Crystal & System & Theory & Remark & Result \\
\hline
HCHO* → HCO* + H* on C49 TiSi2(021) (Si-terminated, a < c < b setting) & - & RPBE//rev-vdW-DF2 & not checked against measurements; the surface itself rearranges & reaction energy (each species adsorbed separately) 0.37 eV \\
Si(111), with one H on each top Si atom & etch step (*Si)GeHCl2 → *SiCl + GeHCl(g) (GeHCl leaving), 1.15 nm² cell & ωB97M-V//r²SCAN+rVV10 & not checked against measurements & reaction energy (to the adsorbed products, before desorption) 0.84 eV \\
TiN(100) (clean surface) & reaction Si2Cl6 → SiCl3* + SiCl3*, 1.16 nm² cell & RPBE//r²SCAN+rVV10 & not checked against measurements & reaction energy (from the separated reactants to the adsorbed products, with the surface annealed) -0.57 eV \\
SiH4* -> SiH3* + H* on PtSi(011) with Si termination, in the b < a < c setting & - & r²SCAN+rVV10//rev-vdW-DF2 & not checked against measurements & reaction energy (each species adsorbed separately) -1.63 eV \\
clean (110) surface of molybdenum & reaction MoCl5 → MoCl4* + Cl* at a full inhibitor layer of (dimethylamino)trimethylsilane (bound by SiMe3(NMe2) → SiC5H14N* + ½ H2; 2.0 per nm²), 1.54 nm² cell & r²SCAN+rVV10 & not checked against measurements; the inhibitors move aside, over an unknown barrier & reaction energy (from the separated reactants to the adsorbed products) -6.57 eV \\
amorphous SiO2 with 4.1×10¹⁴ OH/cm² & reaction [C2F3O2]* + Ru(EtCp)2 → EtCp* + [C2F3O2]Ru(EtCp) (Ru(EtCp)2 = bis(ethylcyclopentadienyl)ruthenium) at a full inhibitor layer of CF3COOH (bound by CF3COOH + OH* → C2O2F3* + H2O; 3.4 per nm²), less one molecule per cell,, 1.45 nm² cell & rev-vdW-DF2//r²SCAN+rVV10 & not checked against measurements; one patch of a glass that a learned potential made; the by-product is still bonded; the slab has a lower form & reaction energy (from the separated reactants to an intermediate that still holds the by-product) 1.62 eV \\
the reaction CH3CCHCCH* → CH2CCHCCH* + H* on Al/Co-terminated CoAl(110) & - & rev-vdW-DF2 & not checked against measurements & reaction energy (each species adsorbed separately) -0.32 eV \\
splitting of chemisorbed CH3CHNCH3 into adsorbed CH3CNCH3 and a hydrogen adatom on Al-terminated θ-CuAl2(001) & - & r²SCAN+rVV10//rev-vdW-DF2 & not checked against measurements & reaction energy (each species adsorbed separately) 0.98 eV \\
*SiHBr3 → *SiBr3 + *H on t-MoSi2(112) (tetragonal phase, Si-terminated) & - & rev-vdW-DF2 & not checked against measurements & reaction energy (each species adsorbed separately) -1.30 eV \\
CHCCHC(a) → 2 CHC(a) over Ru(10-11) & - & RPBE//rev-vdW-DF2 & not checked against measurements & reaction energy (each species adsorbed separately) -0.22 eV \\
dissociation step *H2 → 2 *H on the (110) facet of IrAl terminated by both Al and Ir & - & rev-vdW-DF2 & not checked against measurements & reaction energy (each species adsorbed separately) -1.20 eV \\
*SiHF2 → *SiHF + *F on t-WSi2(112) (tetragonal phase, Si-terminated) & - & optB88-vdW//rev-vdW-DF2 & not checked against measurements; the surface itself rearranges & reaction energy (each species adsorbed separately) -0.18 eV \\
reaction CH2CH(CH2)O* + O* → CH2CH(CH)O* + OH* on the Rh(211) surface & - & rev-vdW-DF2 & not checked against measurements & reaction energy (each species adsorbed separately) -0.51 eV \\
a-HfO2 surface, OH coverage 6.7 nm⁻² & reaction O-H* + AlCl3 → O-AlCl2* + HCl (first ligand exchange), 1.19 nm² cell & RPBE//r²SCAN+rVV10 & not checked against measurements; one patch of a glass that a learned potential made & reaction energy (from the separated reactants to the separated products) -0.80 eV; reaction energy (from the separated reactants to the separated products, at the best site found) -1.24 eV; reaction energy (from the separated reactants to the adsorbed products, before desorption) -0.87 eV; desorption energy of the gaseous product 0.07 eV \\
loss of one F atom from adsorbed SiFI3 to the surface, forming SiI3* and F*, on Si-terminated TaSi2(10-12) & - & r²SCAN+rVV10//rev-vdW-DF2 & not checked against measurements & reaction energy (each species adsorbed separately) -0.82 eV \\
fivefold site on the (01-12) surface of GaF3 & ligand transfer F* + TiCl4 → Cl* + TiFCl3, which hands Cl to a top Ga atom (originally bonded to 5 F), 2.01 nm² cell & rev-vdW-DF2//r²SCAN+rVV10 & not checked against measurements; the ligand ends on another atom & reaction energy (from the separated reactants to the separated products) -0.44 eV; desorption energy of the gaseous product 0.26 eV \\